{"compound": "GeSi2C2Sn", "space_group": "Pmm2, No. 25", "system": "N(C) (next to 4 Si), 1 out of 8", "method": "r²SCAN", "DOS near E_F (about ±0.4 eV) [states/eV per atom]": 0.177}
{"compound": "TiIr2Co3Al2", "space_group": "P-4m2, No. 115", "system": "neutral V(Co) (8-fold site), supercell size: 32 atoms", "method": "r²SCAN+rVV10", "DOS near E_F (about ±0.4 eV) [states/eV per atom]": 0.422, "spin polarization around the Fermi energy [%]": -15.99, "net spin magnetic moment per cell [μ_B]": 15.1, "maximum local spin moment [μ_B]": 2.294}
{"compound": "Ta6W5Al", "space_group": "Immm", "method": "PBEsol", "DOS near E_F (about ±0.4 eV) [states/eV per atom]": 0.664, "Voigt–Reuss–Hill shear modulus [GPa]": 97.39, "polycrystalline Young's modulus (Hill) [GPa]": 258.0, "ν_VRH": 0.324, "longitudinal sound velocity v_l (polycrystalline) [km s⁻¹]": 4.693, "S-wave velocity of the polycrystalline material [km s⁻¹]": 2.393}
{"compound": "Pt4Pd3Sb", "space_group": "C2/m, No. 12", "system": "Pb(Sb), 1 out of 4", "method": "PBEsol", "remark": "doubtful: the k-mesh, or the interpolation on it, may be too coarse", "DOS near E_F (about ±0.4 eV) [states/eV per atom]": 1.019}
{"compound": "eta-AuSn4", "space_group": "Ccce", "method": "LDA", "DOS near E_F (about ±0.4 eV) [states/eV per atom]": 0.441}
{"compound": "YSc2GaN", "space_group": "P4/mmm", "system": "neutral B interstitial, 30-atom cell", "method": "LDA", "DOS near E_F (about ±0.4 eV) [states/eV per atom]": 0.456}
{"compound": "TiRuP", "space_group": "P31m, No. 157", "system": "S(P) (next to 6 Ru and 3 Ti), 1 out of 9", "method": "r²SCAN", "DOS near E_F (about ±0.4 eV) [states/eV per atom]": 0.589}
{"compound": "SmRh2", "space_group": "Fd-3m, No. 227", "method": "r²SCAN", "DOS near E_F (about ±0.4 eV) [states/eV per atom]": 1.972, "spin polarization around the Fermi energy [%]": 72.30, "maximum local spin moment [μ_B]": 5.522}